Simulation summary

1. SiO$_2$ [P6$_2$22]: rigid-ion Morse (force field) (remark: doubtful) energy relative to the Ima2 structure -117.5 meV/atom